Simulation summary

| Compound | Space group | Functional | Result |
|---|---|---|---|
| Au2 Co1 F8 | P2$_{1}$/c, No. 14 | r2SCAN+U | Au–F nearest-neighbor distance 1.91 Å; Co–F nearest-neighbor distance 2.00 Å |
| Ba2 O3 Sr1 | Fddd, No. 70 | DFT-r2SCAN | Sr–O nearest-neighbor distance 2.63 Å; Ba–O nearest-neighbor distance 2.67 Å |
| Pu1 Rb3 S6 Tm2 | C2/m, No. 12 | r2SCAN+rVV10 | Tm–S nearest-neighbor distance 2.72 Å; Pu–S nearest-neighbor distance 2.80 Å; Rb–S nearest-neighbor distance 3.26 Å |
| barium ditelluride (BaTe$_{2}$) | C2/m, No. 12 | r2SCAN+rVV10 | closest Te–Te contact distance 2.97 Å; Ba–Te nearest-neighbor distance 3.50 Å |
| Bi1 Na1 Po2 | R-3m, No. 166 | r2SCAN+rVV10 | Bi–Po nearest-neighbor distance 3.22 Å; Na–Po nearest-neighbor distance 3.30 Å |
| Pd1 Rh2 V1 | P4/mmm, No. 123 | DFT-r2SCAN | Rh–Pd nearest-neighbor distance 2.67 Å; V–Rh nearest-neighbor distance 2.67 Å |
| Am2 Ca1 O9 Ra3 | P-3m1, No. 164 | DFT-r2SCAN | Am–O nearest-neighbor distance 2.08 Å; Ca–O nearest-neighbor distance 2.31 Å; Ra–O nearest-neighbor distance 3.04 Å |
| Ir1 O6 Rb4 | R-3c, No. 167 | DFT-r2SCAN | Ir–O nearest-neighbor distance 1.88 Å; Rb–O nearest-neighbor distance 2.74 Å |
| Ge2 Pt3 Sn2 | C2/m, No. 12 | DFT-r2SCAN | Pt–Ge nearest-neighbor distance 2.46 Å; Pt–Sn nearest-neighbor distance 2.74 Å |
| Co1 Ni4 Zr1 | F-43m, No. 216 | DFT-r2SCAN | closest Ni–Ni contact distance 2.34 Å; Co–Ni nearest-neighbor distance 2.76 Å; Zr–Ni nearest-neighbor distance 2.77 Å |
| C$_{24}$H$_{40}$O$_{2}$ | P-1, No. 2 | r2SCAN+rVV10 | C–H nearest-neighbor distance 1.09 Å; closest C–C contact distance 1.35 Å; C–O nearest-neighbor distance 1.36 Å |
| As1 Ba4 Bi2 | C2/m, No. 12 | r2SCAN+rVV10 | Ba–As nearest-neighbor distance 3.24 Å; Ba–Bi nearest-neighbor distance 3.61 Å |
| Ac2 As2 Mn2 O3 | I4/mmm, No. 139 | DFT-r2SCAN | Mn–O nearest-neighbor distance 2.10 Å; Ac–O nearest-neighbor distance 2.47 Å; Mn–As nearest-neighbor distance 2.66 Å |
| C1 Hf1 Sn1 Zr1 | P-6m2, No. 187 | DFT-r2SCAN | Hf–C nearest-neighbor distance 2.27 Å; Zr–C nearest-neighbor distance 2.33 Å; Hf–Sn nearest-neighbor distance 3.07 Å; Zr–Sn nearest-neighbor distance 3.10 Å |
| Al4 Cu1 Rh1 Sr2 | Amm2, No. 38 | DFT-r2SCAN | Cu–Al nearest-neighbor distance 2.50 Å; Rh–Al nearest-neighbor distance 2.53 Å; Sr–Rh nearest-neighbor distance 3.05 Å; Sr–Cu nearest-neighbor distance 3.11 Å |
| Rb3Tl3CaBr8 | R-3m | r2SCAN+rVV10 | Ca–Br nearest-neighbor distance 2.91 Å; Tl–Br nearest-neighbor distance 3.31 Å; Rb–Br nearest-neighbor distance 3.37 Å |
| Ca2 Ga1 O1 Sr1 | P4/mmm, No. 123 | DFT-r2SCAN | Ca–O nearest-neighbor distance 2.38 Å; Sr–O nearest-neighbor distance 2.59 Å; Sr–Ga nearest-neighbor distance 3.37 Å |
| Pd8 Si1 V2 | Immm, No. 71 | DFT-r2SCAN | Pd–Si nearest-neighbor distance 2.31 Å; closest Pd–Pd contact distance 2.66 Å; V–Pd nearest-neighbor distance 2.68 Å |
| Cu2 Sr1 Zn2 | I4/mmm, No. 139 | DFT-r2SCAN | closest Cu–Cu contact distance 2.48 Å; Cu–Zn nearest-neighbor distance 2.51 Å; Sr–Cu nearest-neighbor distance 3.24 Å |
| Cu1 La2 Pt1 | Pmc2$_{1}$, No. 26 | DFT-r2SCAN | Pt–Cu nearest-neighbor distance 2.80 Å; La–Pt nearest-neighbor distance 3.06 Å; La–Cu nearest-neighbor distance 3.07 Å |
| Rb2SnO3 | Cmcm | DFT-r2SCAN | Sn–O nearest-neighbor distance 1.94 Å; Rb–O nearest-neighbor distance 2.80 Å |
| Ru1 Ta2 V1 | Fm-3m, No. 225 | DFT-r2SCAN | Ta–Ru nearest-neighbor distance 2.73 Å; Ta–V nearest-neighbor distance 2.73 Å |
| Mg7Bi | P-6m2 | DFT-r2SCAN | closest Mg–Mg contact distance 3.11 Å; Mg–Bi nearest-neighbor distance 3.21 Å |
| Cs6 O1 S6 Si2 | P2$_{1}$/c, No. 14 | r2SCAN+rVV10 | Si–O nearest-neighbor distance 1.65 Å; Si–S nearest-neighbor distance 2.13 Å; Cs–S nearest-neighbor distance 3.38 Å |